First-principles data

Zn2Au2Ni (C2/m); r2SCAN meta-GGA; volume per atom 15 Å³ per atom
Pu4NaCl10 (I4/m); r²SCAN+U; volume per atom 27 Å³ per atom